First-principles data

| formula | space group | case | method | a-axis length [Å] | unit-cell parameter b [Å] | unit cell dimension c [Å] | avg. dopant–NN distance [Å] | volume change per atom [%] |
|---|---|---|---|---|---|---|---|---|
| Cl2 Cs1 F1 Hg1 | P2$_1$/m | O incorporated on the F sublattice (O$_{\mathrm{F}}$), 1 out of 6 | r²SCAN | 7.494 | 4.673 | 8.477 | 2.019 | 0.640 |